gas-phase ligand exchange Rh(Me-amd)(CO)2 + Al(CH3)3 → Rh(CH3)(CO)2 + Al(Me-amd)(CH3)2, Me-amd: N,N'-dimethylacetamidinate by ωB97M-V//ωB97X-D3(BJ) (remark: not checked against measurements) => reaction enthalpy at 298 K -8.2 kJ/mol, Gibbs energy of reaction at 100 °C and 1 bar -13.2 kJ/mol, Gibbs energy of reaction at 200 °C and 1 bar -14.9 kJ/mol, Gibbs energy of reaction at 300 °C and 1 bar -16.7 kJ/mol, Gibbs energy of reaction at 400 °C and 1 bar -18.5 kJ/mol
monoclinic gallium oxide, Cl–Ca complex (Cl_O–Ca_Ga), charge 0, on the Ga site with 6 O at 1.94 to 2.07 Å and the O site with 3 Ga at 1.84 to 1.94 Å, atom: Ca with 5 O at 2.12 to 2.30 Å and 1 Cl at 2.55 Å, part of the defect by r2SCAN ΔSCF (remark: such values missed their lab check, which had only other elements) => core-level Ca 2p binding-energy shift (relative to Ca on Ga's site at charge -1) 0.56 eV, initial-state part of the Ca 2p shift (relative to Ca on Ga's site at charge -1) 0.64 eV, final-state (screening) part of the Ca 2p shift (relative to Ca on Ga's site at charge -1) -0.08 eV
tungsten (Im-3m, No. 229), random distribution of Cl on the W sublattice, 3.0 for every 100 atomic sites of the perfect crystal by LDA on PBEsol geometries => density of states at the Fermi level 0.44 states/(eV atom)
gold (Fm-3m, No. 225), Al replacing Au at the coherent twin interface with (111) twin plane, vs. its position in the bulk host by PBEsol on rescaled r2SCAN geometries (VASP) (remark: not checked against measurements) => site energy (0.0 Å from the fault's middle, in hexagonal stacking) -0.025 eV, site energy (2.4 Å from the fault's middle, in cubic stacking) -0.019 eV
C/graphene (one C atom, pristine free-standing sheet) by HSE06-D3(BJ) on r2SCAN+rVV10 geometries (remark: r2SCAN+rVV10 missed the one such barrier measured; bonds of the sheet break open; changing places with one of the sheet's atoms may be far easier; changing places with one of the sheet's atoms is probably far easier; partly strain, at r2SCAN+rVV10's lattice constant) => energy relative to the free atom (at the transition state for passing through) 2.01 eV
amorphous In-Ga-Zn oxide (In:Ga:Zn = 3:1:1), O atom (bonded to 2 In, 1 Ga and 1 Zn at 1.97 to 2.35 Å), defect-free, quenched sample 6 by r2SCAN with semicore states (remark: such values missed their lab check; a learned potential made the glass) => quadrupole coupling C_Q of ¹⁷O -4.16 MHz
hafnon (hafnium silicate), vacancy–Ti complex (V_O–Ti_Hf), charge -2, spin 1, about Cs symmetry, nucleus: Si with 3 O at 1.69 to 1.70 Å, 2.85 Å from the atom with the most spin by r2SCAN on HSE06 geometries (remark: the isotropic part lacks core polarization) => isotropic ²⁹Si hyperfine coupling a 45.8 MHz, axial ²⁹Si hyperfine coupling b (A∥ = a + 2b) 2.27 MHz
Rh(C₂H₄)₂(acetylacetonate) adsorbed on the Rh(111) surface pre-covered by 10.2 O atoms per nm², 1.57 nm² cell, acac: acetylacetonate by r2SCAN+rVV10//rev-vdW-DF2 (remark: the same calculation in rev-vdW-DF2 missed its lab check on clean surfaces; the energy of spin polarization is rev-vdW-DF2's; includes a transfer of charge that depends on the cell, and is probably overstated; the slab's lower magnetic state isn't used) => adsorption energy (negative if bound) -1.74 eV
monoclinic HfO2 (P21/c), F on O's site next to S on O's site, charge -1, on the O site with 3 Hf at 2.04 to 2.14 Å, atom: Hf with 5 O at 2.12 to 2.21 Å, 1 F at 2.36 Å and 1 S at 2.36 Å, 2.2 Å from the defect by r2SCAN ΔSCF (remark: such values missed their lab check, which had only other elements; the frozen core may make Hf's shifts 10 to 20% too large) => initial-state part of the Hf 4f shift (relative to the perfect crystal) -0.73 eV
beta-silicon nitride, H–vacancy complex (Hᵢ–V_N), N site with Si coordination number 3 and average bond distance 1.73 Å, supercell moment 0 μB for charge +2, 1 μB for charge +1 by HSE06 hybrid DFT (remark: one charge is never the lowest (negative U); such values missed their lab check) => relaxation energy (charge +2, from the geometry of charge +1) 1.56 eV, Huang Rhys factor (charge +2, from the geometry of charge +1) 45, effective phonon energy (charge +2, along the +2/+1 configuration coordinate) 31 meV, relaxation energy (charge +1, from the geometry of charge +2) 1.18 eV, Huang Rhys factor (charge +1, from the geometry of charge +2) 28, effective phonon energy (charge +1, along the +2/+1 configuration coordinate) 36 meV
monoclinic zirconia, vanadium-for-Zr substitution, charge -2, spin 3/2, about C1 symmetry, nucleus: O with 2 Zr at 2.00 to 2.03 Å and 1 V at 2.09 Å, 2.09 Å from the atom with the most spin by r2SCAN on HSE06 geometries (remark: in a test radical the isotropic part was over 25% off the all-electron value) => isotropic ¹⁷O hyperfine coupling a 0.17 MHz, axial ¹⁷O hyperfine coupling b (A∥ = a + 2b) 0.45 MHz
4H-SiC (P63mc) with Se on 2.78% of the Si sites (1.3×10²¹ cm⁻³), periodic array of neutral dopants, site beside 4 C (quasi-cubic), at the undoped r2SCAN lattice, site symmetry 3m, no spin-orbit coupling by HSE06 on r2SCAN geometries (remark: not checked against measurements; another form is close in energy, and other methods may prefer it) => shift on doping of the lowest level into which the conduction band edge splits -0.214 eV, spectral weight of the lowest level into which the conduction band edge splits 71 %, shift on doping of the second-lowest level into which the conduction band edge splits 0.328 eV, spectral weight of the second-lowest level into which the conduction band edge splits 17 %
aqueous W-O scission with HF as the etching species (WO₂(OH)-OWO₂OH cluster for WO₃), 2 added explicit waters, c(etchant) = 1 mol/L, via initial addition of the new group to the metal by LC-ωPBE-D3(BJ)/SMD//B3LYP-D4 (remark: this method missed its lab check; the change with temperature is unreliable; a lower path may exist; rough, as its top isn't a saddle; the metal has fewer neighbors than in many solids, so may react far more easily than its film; the metal may hold too few waters; ωB97M-V's barriers on metals are below measured ones; forms with a further bridge, which can be much lower, were left out) => log10 of the Eyring rate per bond in s⁻¹ (80 °C, 1 mol/L of etchant) 5.9
InAl3As4 (P-43m), W on Al's site, an ordered alloy by r2SCAN meta-GGA => Bader charge of the W atom (defect charge +2) 1.08 e, Bader charge of the W atom (defect charge +1) 1.02 e, Bader charge of the W atom (defect charge 0) 0.90 e
a shorted capacitor of polar (Pca21) Hf0.5Zr0.5O2 (001) between Ni(001) electrodes, 10 cation planes thick, ordered alloy, fcc Ni strained to fit the film, abrupt single-domain model, polarization counted from cubic fluorite, at the interface that the polarization points toward by r2SCAN+rVV10 (remark: not checked against measurements) => areal density of contacts from the film's O to the electrode's Ni 9.5 per nm², shortest length of contacts from the film's O to the electrode's Ni 1.97 Å, mean length of contacts from the film's O to the electrode's Ni 2.02 Å, areal density of contacts from the film's Hf to the electrode's Ni 13.3 per nm², shortest length of contacts from the film's Hf to the electrode's Ni 2.55 Å, mean length of contacts from the film's Hf to the electrode's Ni 2.86 Å
Al2O3 on GaN(0001), N atom (bonded to 3 Ga at 1.84 to 1.85 Å; 2.1 Å from the defect's centre; 6.2 Å into the GaN from the interface at the N face (000-1) of GaN) at a Ga vacancy (charge -3; 6.1 Å into the GaN from the interface at the Ga face (0001) of GaN) in a stack by HSE06 ΔSCF (remark: atoms' shifts narrowly missed their lab check; one small model of the interface; the glass has partly ordered) => core-level N 1s binding-energy shift (relative to the mean line inside the GaN without the defect) -2.61 eV
wurtzite CdSe (P63mc) with Ga on 6.25% of the Cd sites (1.1×10²¹ cm⁻³), periodic array of neutral dopants, at the undoped r2SCAN+rVV10 lattice, no spin-orbit coupling by HSE06 on r2SCAN geometries (remark: not checked against measurements; one dopant per cell can't show mixed charge states) => number of free electrons per dopant 1
HZO (Pc, No. 7), Ta–Al complex (Ta_Hf–Al_Zr), alloy with ordered site occupancies, energetically preferred defect structure taken separately for each charge by HSE06 hybrid DFT (remark: not checked against measurements) => change in formation energy at a hydrostatic volume change of -1.5% (charge -2, Fermi level at the valence band top) 15 meV, change in formation energy at a hydrostatic volume change of +1.5% (charge -2, Fermi level at the valence band top) -26 meV, change in formation energy at -2% biaxial strain in the (001) plane (charge -2, Fermi level at the valence band top) -72 meV, change in formation energy at +2% biaxial strain in the (001) plane (charge -2, Fermi level at the valence band top) -114 meV, change in formation energy at -1% strain under uniaxial stress along [100] (charge -2, Fermi level at the valence band top) -13 meV, change in formation energy at +1% strain under uniaxial stress along [100] (charge -2, Fermi level at the valence band top) -10 meV
amorphous indium gallium oxide with an atomic In:Ga ratio of 2:1, In atom (bonded to 5 O at 2.05 to 2.23 Å), quenched, defect-free, sample ID 3 by LAK on r2SCAN geometries (remark: such values missed their lab check, which had only other elements; a learned potential made the glass) => quadrupole coupling C_Q of ¹¹⁵In 102 MHz
CoSi₂/Zn₀.₆₇Mg₀.₃₃O/CoSi₂ stack in short circuit ((0001)-oriented wurtzite film, Si-terminated (111) electrodes), 8 cation planes thick, ordered alloy with zigzag chains of the rarer cation, fluorite-type CoSi2 strained to fit the film, single domain, at the interface that the polarization points away from by r2SCAN+rVV10 (remark: not checked against measurements; an electrode reconstructed; an interface reacted) => areal density of contacts from the film's Zn to the electrode's Si 3.7 per nm², shortest length of contacts from the film's Zn to the electrode's Si 2.70 Å, mean length of contacts from the film's Zn to the electrode's Si 2.74 Å, areal density of contacts from the film's Mg to the electrode's Si 2.4 per nm², shortest length of contacts from the film's Mg to the electrode's Si 2.74 Å, mean length of contacts from the film's Mg to the electrode's Si 2.86 Å
hafnium diboride (P6/mmm, No. 191), Fe-for-Hf substitution (Fe_Hf), Δμi ≤ 0 and vacancy E_f ≥ 0 as the only bounds on the rich limits, no limits from other compounds by PBEsol on r2SCAN geometries (remark: not checked against measurements; may not be converged with the cell's size) => solution energy (Hf-rich, Fe from bulk Fe) 4.07 eV, solution energy (B-rich, Fe from bulk Fe) 0.83 eV
aqueous cleavage of the Ge-Ge bond of GeH2-Ge on an edge of a ten-atom cage cut from germanium and capped with H, as on a (100) face (a cluster model of germanium) by F⁻, 1 M etchant, +3 explicit H2O, direct reaction, no adduct formed by r2SCAN-D4/SMD//B3LYP-D4 (remark: this method missed its lab check; the change with temperature is unreliable; ωB97M-V's barriers for Ge and SiGe are far above those from measured etch rates) => log10 of the Eyring rate per bond in s⁻¹ (80 °C, 1 mol/L of etchant) -9.8
tantalum nitride (P-62m, No. 189), interstitial Cr diffusion by optB86b-vdW on r2SCAN geometries (remark: not checked against measurements; may not be converged with the cell's size; a lower path may be missing) => solution energy at the highest saddle (against bulk Cr) 8.53 eV
Al₀.₇₅Sc₀.₂₅N in the zinc blende structure with calcium occupying 4.17% of the cation sites and oxygen 4.17% of the anion sites, no applied stress, one SQS realization with cell contents Al₃₄Sc₁₂Ca₂N₄₆O₂ by r2SCAN meta-GGA (remark: not checked against measurements) => energy relative to the wurtzite phase 115.8 meV per formula unit